Relaxed structures from a DFT study of Y on Ga's site in GaP (F-43m)

They can include metastable forms, forms that only their symmetry keeps from distorting, and reference structures, such as a clean host or a free molecule. Many lattices were held, and may come from another functional. Learned potentials proposed many of the starting structures, and made any amorphous part.

A supercell with the defect (107 Ga, 108 P and 1 Y atoms), relaxed in r2SCAN:
216
Lattice="0 0 16.3558 0 16.3559 0 -16.3559 0 0" pbc="T T T"
Ga -10.902 0 0
Ga -5.454 0 0
Ga -8.178 2.728 0
Ga -13.576 2.781 0.003
Ga -5.475 5.475 0.002
Ga 0 5.454 0
Ga -13.628 8.178 0
Ga -8.177 8.177 0
Ga -2.728 8.178 0
Ga -10.88 10.88 0.002
Ga 0 10.902 0
Ga -8.178 13.628 0
Ga -2.78 13.576 0.003
Y -16.348 16.348 0.007
P -9.54 1.364 1.363
P -4.093 1.366 1.365
P -12.227 4.129 1.368
P -6.818 4.092 1.365
P -1.365 4.093 1.365
P -14.992 6.817 1.363
P -9.53 6.826 1.368
P -4.092 6.819 1.365
P -12.264 9.538 1.365
P -6.826 9.53 1.368
P -1.364 9.54 1.363
P -4.129 12.227 1.368
P -14.991 12.264 1.364
P -9.538 12.264 1.365
P -12.264 14.992 1.364
P -6.816 14.992 1.364
P -14.836 1.523 1.52
P -1.523 14.836 1.52
Ga -8.178 0 2.728
Ga -10.896 2.73 2.73
Ga -5.456 2.728 2.728
Ga -13.626 5.46 2.73
Ga -8.177 5.454 2.73
Ga -2.728 5.456 2.728
Ga -10.902 8.179 2.73
Ga -5.454 8.177 2.73
Ga 0 8.178 2.728
Ga -13.628 10.901 2.727
Ga -8.179 10.902 2.73
Ga -2.73 10.896 2.73
Ga -10.901 13.628 2.728
Ga -5.46 13.626 2.73
Ga -13.576 0.006 2.779
Ga -16.352 2.781 2.779
Ga -0.006 13.576 2.779
Ga -2.78 16.352 2.78
P -12.227 1.368 4.129
P -6.818 1.365 4.092
P -1.365 1.365 4.092
P -14.988 4.129 4.129
P -9.538 4.093 4.093
P -4.09 4.09 4.089
P -12.263 6.819 4.093
P -6.815 6.815 4.092
P -1.365 6.819 4.092
P -14.991 9.538 4.092
P -9.541 9.541 4.092
P -4.093 9.538 4.093
P -1.368 12.227 4.129
P -12.267 12.267 4.089
P -6.819 12.263 4.093
P -14.992 14.992 4.092
P -9.538 14.991 4.092
P -4.129 14.988 4.129
Ga -5.476 0.002 5.476
Ga 0 0 5.454
Ga -13.626 2.73 5.46
Ga -8.177 2.73 5.454
Ga -2.728 2.728 5.456
Ga -10.902 5.454 5.454
Ga -5.452 5.452 5.453
Ga -0.002 5.476 5.476
Ga -13.626 8.179 5.454
Ga -8.178 8.178 5.453
Ga -2.73 8.177 5.454
Ga -16.354 10.88 5.476
Ga -10.904 10.903 5.452
Ga -5.454 10.902 5.454
Ga -13.628 13.628 5.456
Ga -8.179 13.626 5.454
Ga -2.73 13.626 5.46
Ga -10.88 16.354 5.476
P -14.992 1.364 6.816
P -9.53 1.368 6.826
P -4.092 1.365 6.818
P -12.263 4.093 6.818
P -6.815 4.092 6.815
P -1.365 4.092 6.818
P -14.987 6.826 6.825
P -9.54 6.816 6.816
P -4.092 6.815 6.815
P -12.264 9.541 6.815
P -6.816 9.54 6.816
P -1.368 9.53 6.826
P -14.991 12.264 6.818
P -9.541 12.264 6.815
P -4.093 12.263 6.818
P -12.264 14.991 6.818
P -6.826 14.987 6.825
P -1.364 14.992 6.816
Ga -13.628 0 8.178
Ga -8.177 0 8.178
Ga -2.728 0 8.178
Ga -10.902 2.73 8.179
Ga -5.454 2.73 8.177
Ga 0 2.728 8.178
Ga -13.626 5.454 8.179
Ga -8.178 5.453 8.178
Ga -2.73 5.454 8.177
Ga -10.903 8.178 8.178
Ga -5.453 8.178 8.178
Ga 0 8.177 8.178
Ga -13.626 10.902 8.177
Ga -8.178 10.903 8.178
Ga -2.73 10.902 8.179
Ga -10.902 13.626 8.177
Ga -5.454 13.626 8.179
Ga 0 13.628 8.178
P -12.263 1.365 9.537
P -6.825 1.368 9.531
P -1.364 1.364 9.54
P -14.991 4.093 9.537
P -9.541 4.092 9.541
P -4.093 4.093 9.538
P -12.264 6.815 9.541
P -6.816 6.816 9.54
P -1.368 6.825 9.531
P -14.987 9.53 9.53
P -9.54 9.54 9.54
P -4.092 9.541 9.541
P -12.263 12.263 9.537
P -6.815 12.264 9.541
P -1.365 12.263 9.538
P -14.992 14.992 9.54
P -9.53 14.987 9.53
P -4.092 14.991 9.537
Ga -10.88 0.002 10.88
Ga 0 0 10.901
Ga -13.628 2.728 10.9
Ga -8.179 2.73 10.902
Ga -2.73 2.73 10.896
Ga -16.354 5.475 10.881
Ga -10.903 5.452 10.903
Ga -5.454 5.454 10.902
Ga -13.626 8.177 10.902
Ga -8.178 8.178 10.902
Ga -2.73 8.179 10.902
Ga -10.902 10.902 10.902
Ga -5.452 10.903 10.903
Ga -0.002 10.88 10.88
Ga -13.626 13.626 10.896
Ga -8.177 13.626 10.902
Ga -2.728 13.628 10.9
Ga -5.475 16.354 10.881
P -4.127 1.368 12.229
P -1.368 4.127 12.229
P -14.988 12.227 12.227
P -12.227 14.988 12.227
P -14.991 1.366 12.263
P -9.538 1.365 12.263
P -12.266 4.09 12.266
P -6.818 4.093 12.263
P -14.991 6.819 12.263
P -9.541 6.815 12.264
P -4.093 6.818 12.263
P -12.263 9.538 12.263
P -6.815 9.541 12.264
P -1.365 9.538 12.263
P -9.538 12.263 12.263
P -4.09 12.267 12.266
P -6.819 14.991 12.263
P -1.366 14.991 12.263
Ga -8.178 0 13.628
Ga -2.777 0.005 13.578
Ga -10.9 2.728 13.628
Ga -5.459 2.73 13.626
Ga -0.005 2.778 13.578
Ga -13.628 5.456 13.628
Ga -8.179 5.454 13.626
Ga -2.73 5.459 13.626
Ga -10.902 8.177 13.626
Ga -5.454 8.179 13.626
Ga 0 8.178 13.627
Ga -13.626 10.897 13.626
Ga -8.177 10.902 13.626
Ga -2.728 10.9 13.628
Ga -16.352 13.576 13.575
Ga -10.896 13.626 13.626
Ga -5.456 13.628 13.628
Ga -13.576 16.352 13.575
P -1.514 1.514 14.842
P -14.836 14.836 14.832
P -12.264 1.365 14.991
P -6.816 1.364 14.992
P -14.991 4.093 14.99
P -9.538 4.092 14.991
P -4.127 4.127 14.988
P -12.263 6.819 14.991
P -6.825 6.825 14.987
P -1.364 6.816 14.992
P -14.992 9.54 14.992
P -9.53 9.53 14.988
P -4.092 9.538 14.991
P -12.227 12.227 14.988
P -6.818 12.263 14.991
P -1.365 12.264 14.991
P -9.54 14.992 14.992
P -4.093 14.991 14.99
Ga -13.576 13.576 16.35
Ga -2.777 2.778 16.351
Ga -10.88 5.476 16.354
Ga -5.476 10.88 16.354
